First-principles data

compound	symmetry	case	method	remark	substitution energy [eV]
LaIrZn	P31m	Ga substituting for Zn, 1 in 9	vdW-DF	doubtful: it includes the strain energy of another functional's geometry	-0.2
monoclinic LaMn4Al8	C2/m	substitutional Zn impurity at the Al site (ZnAl) (10-fold site), 1 in 16	HSE06	not the ground state	0.2
tetragonal CdIn2O4	I41/amd	substitutional Ta impurity at the In site (TaIn), 1 in 8	vdW-DF3-opt2	doubtful	-2.3
Hg2ZnS2Se	Cm	Te substituting for S (site 4 of 4), 1 in 12	MS1	doubtful: it includes the strain energy of another functional's geometry	0.3
orthorhombic Ba2WO5	Pnma	substitutional P impurity at the O site (PO) (site 3 of 4), 1 in 20	r2SCAN+D3(BJ)-ATM	-	6.8
orthorhombic Sr3LaTaAl3O12	Amm2	substitutional Ga impurity at the Al site (GaAl) (site 2 of 2), 1 in 6	HSE06	-	3.2
tetragonal NiGa5	I4/mcm	substitutional Mn impurity at the Ni site (MnNi), 1 in 4	HSE06	doubtful	2.8
rhombohedral ordered AlAs0.5Sb0.5	R-3m	substitutional Sn impurity at the Sb site (SnSb), 1 in 13	AM05	doubtful: it includes the strain energy of another functional's geometry	0.2
tetragonal Sc5IrZn4	P4/mmm	substitutional Lu impurity at the Sc site (LuSc) (site 1 of 3), 1 in 20	optPBE-vdW	doubtful: it includes the strain energy of another functional's geometry	0.2
orthorhombic BaCaCdSb2	Cmc21	substitutional Hg impurity at the Cd site (HgCd), 1 in 6	PET-MAD-S 1.6+D3(BJ) (machine-learned potential)	-	0.4
Cu2ZnSnS4	I-4	Co substituting for Zn, 1 in 4	r2SCAN	-	0.8
GdFeO3-type LaTiO3	-	substitutional Ag impurity at the Ti site (AgTi), 1 in 8	r2SCAN	-	4.4
GeSi2	Pm	Sb substituting for Si (site 4 of 8), 1 in 16	optB88-vdW	doubtful	1.1
AlB2-type HfB2	P6/mmm	substitutional Mn impurity at the Hf site (MnHf), 1 in 8	PET-OMat-S (machine-learned potential)	-	3.2
A15 V3Ni	-	substitutional Ti impurity at the vanadium site (Ti(V)), 1 in 24	PBEsol	-	-0.1
cubic Cs2PbPdCl6	Fm-3m	substitutional Cu impurity at the Pd site (CuPd), 1 in 4	PBEsol	doubtful	-0.5